DFT results

GGA-PBEsol gives Al2Sr in Fd-3m (with the lattice vectors of SrRh2) a resistivity at 300 K of 13.1 μΩ cm.
PBEsol on HSE06 bands + SOC predicts that zinc(II) oxide (ZnO) has an electron mobility at 300 K (mean over directions) of 316.6 cm²/(V s), an electron mobility at 300 K (in the basal plane) of 341.9 cm²/(V s) and an electron mobility at 300 K (along c) of 266.2 cm²/(V s). In the lab, ZnO (P63mc) shows an electron mobility of 200 cm²/(V s) (zincite, lattice mobility), an electron mobility of 150 cm²/(V s) (hexagonal, single crystal, 9.3e+16 carriers per cm³, in the basal plane, Hall mobility, hydrothermal, n-type) and an electron mobility of 96 cm²/(V s) (hexagonal, single crystal, 6.6e+17 carriers per cm³, along c, Hall mobility, hydrothermal, n-type).
r²SCAN predicts that ditantalum silicide (Ta2Si) in I4/mcm (under biaxial strain of +3% in the (110) plane) has a density of states within about 0.2 eV of the Fermi level of 0.533 states/eV per atom, a Drude plasma energy (mean over directions) of 3.627 eV, a resistivity times mean free path, ρλ (mean over directions) of 15.64 10⁻¹⁶ Ω m², an energy relative to the unstrained cell of 37.15 meV/atom and a mean in-plane stress, positive in tension of 11.66 GPa.
GGA-PBEsol gives CaN2SrZn in Cmcm a mean distance from Sr to its 5 nearest neighbours of 2.610 Å.